Compound, Symmetry, System, Method, a [Å], Lattice constant c [Å], Volumetric mass density [g/cm³], Average nearest-neighbor distance ⟨dNN⟩ [Å], Shortest Al nearest-neighbour distance [Å], Maximum distance from Al to its first-shell neighbors [Å]
GaAl₂N₃, No. 156, uniaxially strained by +3% along [0001], GGA-PBEsol, 3.110, 7.880, 4.168, 1.917, 1.908, 1.933